{"formula": "hydroxyl-covered monoclinic ZrO₂(1̄11) with a bridging OH density of 4.5 × 10¹⁴ cm⁻²", "case": "Zr atom (in C2H7NOZr; bonded to O and N, and to 3 O of the surface) of the adsorbed product of the step (O)2Zr(NMe2)2* + H2O → (O)2Zr(NMe2)(OH)* + HNMe2 (earlier: Zr(NMe2)4 binds at O-H and loses NMe2 as HNMe2, then the grafted group loses NMe2 as HNMe2 to another O-H), surface coverage 0.75 nm⁻²", "xc": "r2SCAN ΔSCF on r2SCAN+rVV10 geometries", "remark": "its lab check passed, but had no case like this; the product may have lower forms; less sure for a transition metal in a compound", "Zr 3d5/2 core-level shift with respect to the substrate line [eV]": -0.35, "Zr 3d5/2 BE shift from the substrate line (initial-state part only) [eV]": -0.73, "relaxation contribution to the Zr 3d5/2 chemical shift with respect to the substrate peak [eV]": 0.38}
{"formula": "amorphous In-Ga mixed oxide with a molar In-to-Ga ratio of 1:5", "case": "O atom (bonded to 2 In and 2 Ga; 3.25 Å from the defect) at an O vacancy holding two H (charge 0; as two H on metals; the missing O was bonded to 1 In and 3 Ga; nearest metals Ga at 2.1 Å, Ga at 2.1 Å, In at 2.3 Å, Ga at 2.8 Å and In at 3.5 Å)", "xc": "LAK on r2SCAN geometries", "remark": "such values missed their lab check; a learned potential made the glass", "¹⁷O quadrupole coupling C_Q (eQV_zz/h) [MHz]": 3.06}
{"formula": "the gas-phase dissociation CClI3⁺ (rearranged) → CI3 + Cl⁺", "xc": "ωB97M-V//ωB97X-D3(BJ)", "remark": "not checked against measurements", "dissociation energy at 0 K [eV]": 6.74}
{"formula": "TiN(111), with a full layer of O in the places of the next N, and H on one O in three, carrying the product of O-H* + MoO2Cl2 → O-MoO2Cl* + HCl", "case": "reaction MoO2Cl* + H2 → MoHO2* + HCl, supercell area of 0.93 nm²", "xc": "optB88-vdW//r2SCAN+rVV10", "remark": "not checked against measurements; a structure isn't fully relaxed; includes a surface proton's move", "activation barrier from the adsorbed state [eV]": 1.50}
{"formula": "AlN", "case": "Si-for-Al substitution adjacent to an Al monovacancy, q = -2", "xc": "r²SCAN", "remark": "such values missed their lab check, which had only other elements", "initial-state ΔE_B(Al 2p) w.r.t. perfect crystal (one atom at r = 4.1 Å from defect center, higher-valued of 2 site types at this r) [eV]": -0.45, "initial-state chemical shift of the aluminum 2p binding energy for one atom 4.6 Å from the centre of the defect, referenced to the perfect lattice [eV]": -1.36}
{"formula": "1,2,4-triazole adsorbed on amorphous Al2O3 with 7.2 OH per nm²", "case": "non-dissociative adsorption, θ = 0.90 nm⁻²", "xc": "ωB97M-V//r2SCAN+rVV10", "remark": "not checked against measurements; one small patch, and a learned potential made the glass; the surface is metastable, as it has a lower form", "ΔE_ads (negative means binding) [eV]": -1.54}
{"formula": "gaseous MoF6", "case": "name: molybdenum hexafluoride", "xc": "binary-encounter-Bethe (BEB) theory on Hartree-Fock orbitals with an ωB97M-V threshold", "remark": "not checked against measurements; Hartree-Fock's electronic state may differ from DFT's", "peak total electron-impact ionisation cross-section [Å²]": 8.71, "E(σ_max) for electron-impact ionization [eV]": 130}
{"formula": "gas-phase electron-impact dissociative ionization e + ReO₂Cl₃ → ReOCl₃⁺ + O + 2e", "xc": "ωB97M-V//ωB97X-D3(BJ)", "remark": "not checked against measurements", "thermochemical threshold E_th(0 K) [eV]": 13.22}